compound & case & functional & lattice parameter a [Å] & average distance from the impurity site to the 4 nearest atoms [Å] & relative change in volume per atom [%] \\
\hline
gallium monoarsenide & C at the As position, 1/16 substitution & GGA-PBEsol & 5.618 & 2.043 & -3.756 \\